WC-type MoN [P-6m2], (11-20) surface, 8.6 Å film by DFT (PBE) => γ<sub>surf</sub> 1.85 J m⁻²